Q: What does r2SCAN on HSE06 geometries give for the Se–vacancy pair (Se_Si–V_Si) in Si (charge -1, spin 1/2, about Cs symmetry, nucleus: Si with 3 Si at 2.36 to 2.43 Å, with the most spin, mean of 2 alike) (remark: sensitive to the k-mesh; the isotropic part lacks core polarization)?
A: The Fermi-contact hyperfine coupling a for silicon-29 is -486 MHz and the ²⁹Si dipolar hyperfine coupling T (A∥ = a_iso + 2T) is -20.4 MHz.

Task: estimate the r2SCAN on HSE06 geometries result for Cl replacing C in zinc blende SiC (3C polytype, charge +2, spin 1/2, about Td symmetry, nucleus: Si with 4 C at 1.87 to 1.90 Å, 3.13 Å from the atom with the most spin, mean of 12 alike) (remark: the cell is far too small for this state; the isotropic part lacks core polarization).
Answer: Fermi-contact hyperfine coupling a for silicon-29 -2.46 MHz and ²⁹Si dipolar hyperfine coupling T (A∥ = a_iso + 2T) -0.78 MHz